## TaNb4N5 in Amm2, no. 38, (010)-plane biaxial strain: +0.8%
PBEsol results
lattice parameter a: 2.882 Å
unit-cell edge length b: 2.919 Å
c lattice constant: 25.59 Å
density: 9.604 g/cc
mean nearest-neighbour distance: 2.220 Å
shortest Ta nearest-neighbour distance: 2.214 Å

## MoWN2 in P-3m1, no. 164, uniaxial [0001] strain of -3.6%
PBE results
lattice parameter a: 2.890 Å
c lattice constant: 5.539 Å
density: 12.76 g/cc
mean nearest-neighbour distance: 2.166 Å
shortest W nearest-neighbour distance: 2.163 Å
distance from W to its farthest first-shell neighbor: 2.163 Å

## Ru4Ge3Si in R3, no. 146, (0001)-plane biaxial strain: -2.25%
r2SCAN results
lattice parameter a: 6.695 Å
c lattice constant: 8.396 Å
density: 9.941 g/cc
mean nearest-neighbour distance: 2.422 Å
shortest Ge nearest-neighbour distance: 2.419 Å
distance from Ge to its farthest first-shell neighbor: 2.998 Å

## RuIrAgCu in P3m1, no. 156
PBE results
lattice parameter a: 2.740 Å
c lattice constant: 8.996 Å
density: 13.20 g/cc
mean nearest-neighbour distance: 2.660 Å

## Zr2TiN3 in P2/m
PBE results
lattice parameter a: 5.512 Å
unit-cell edge length b: 3.179 Å
c lattice constant: 7.793 Å
density: 6.623 g/cc
mean nearest-neighbour distance: 2.211 Å
lattice parameter β (conventional cell): 90.07 degrees

## Cr2PdB in I-4, no. 82
PBE results
lattice parameter a: 8.983 Å
c lattice constant: 4.382 Å

## Ge2Sn3SiN8 in Pm, no. 6, (100)-plane biaxial strain: -1.5%
r2SCAN results
lattice parameter a: 8.423 Å
unit-cell edge length b: 3.168 Å
c lattice constant: 8.309 Å
density: 5.492 g/cc
mean nearest-neighbour distance: 1.855 Å
shortest N nearest-neighbour distance: 1.728 Å

## HfZrTi2N4 in Pmmm
PBE results
lattice parameter a: 3.136 Å
unit-cell edge length b: 4.428 Å
c lattice constant: 6.278 Å
density: 8.029 g/cc
mean nearest-neighbour distance: 2.199 Å
shortest N nearest-neighbour distance: 2.194 Å